Calculated properties

Hf5Ge3 (#193); r²SCAN; electronic density of states N(EF) with SO coupling: 0.39 per eV per atom
Nb3LaO9 (#11); r²SCAN; m*h,b: 3.4 m0; mh* (9° from c): 9.0 m0; hole mass 9° off the bc-plane normal: 11 m0
Bi2Ge3S6 (C2/m); r²SCAN; average Bi Bader charge: 1.33 e; average Ge Bader charge: 0.89 e; average S Bader charge: -0.89 e
CeCs4F7 (#12); r²SCAN+U; cerium site moment: 0.93 μB
Al4Pd8La (#139); r²SCAN; average La Bader charge: 1.62 e; average Pd Bader charge: -1.04 e; average Al Bader charge: 1.67 e
Ba3Al2Ge2 (C2/m); r²SCAN; wavelength of the dip in reflectivity: 700 nm; reflectance at the local minimum of the reflection spectrum: 37 %
NiBa3Sb2O9 (#164); r²SCAN+U; energy above the ground-state hull: 0.0 meV per atom; mass density: 6.99 g/cm³; DFT+SOC formation energy: -2.338 eV/atom [expt.: NiBa3Sb2O9 (hexagonal elpasolite, P63mc): density = 6.64 g/cm³]
Pt2PuSi2 (#129); r²SCAN; Si 3p orbital occupancy per atom: 2.7; Si 3p-band center vs. EF (occupied states): -4.16 eV
GaTlK2F6 (#148); r²SCAN; electron effective mass in the ab plane: 0.97 m0; electron effective mass along c: 2.0 m0
ordered WSe0.5S1.5 (#187); r²SCAN+rVV10; effective mass of electrons: 0.47 m0
AlAu2AgSr (#119); r²SCAN; shortest Ag–Au bond length: 2.71 Å; shortest Au–Al bond length: 2.71 Å; shortest Sr–Au bond length: 3.31 Å
Ni3Mo2Si Laves phase; r²SCAN; electric field gradient (EFG) Vzz at molybdenum nuclei: -6.43 ×10²¹ V/m²; molybdenum electric field gradient (EFG) asymmetry parameter: 0.00; magnitude of e²qQ/h at the Mo site: 3.42 MHz; highest Mo NQR frequency: 1.03 MHz; electric field gradient (EFG) Vzz at nickel nuclei: 1.38 ×10²¹ V/m²; nickel electric field gradient (EFG) asymmetry parameter: 0.62
Zn5Au2Ni (#139); r²SCAN; elastic tensor component C11: 201 GPa; elastic tensor component C12: 72.2 GPa; elastic tensor component C13: 127 GPa; elastic tensor component C33: 128 GPa; elastic tensor component C44: 69.2 GPa; elastic tensor component C66: 12.1 GPa
AuZr4As (#124); r²SCAN; Zr 4d partial density of states at the Fermi level per eV per Zr atom: 0.82; Au 5d partial density of states at the Fermi level per eV per Au atom: 0.14; As 4s partial density of states at the Fermi level per eV per As atom: 0.017; As 4p partial density of states at the Fermi level per eV per As atom: 0.12
Y6Si2AsS3 (#12); r²SCAN; worst-axis resistivity scaling figure of merit ρ0 × λ: 39.3 ×10⁻¹⁶ Ω m²
Pt3Rh3W2 (#6); r²SCAN; computed Eg (with SOC): 0.00 eV